First-principles data

At the PET-MAD-S 1.6 (machine-learned potential) level, C₇Nb₆Ta in P6̄m2 shows a formation enthalpy of -0.34 eV/atom.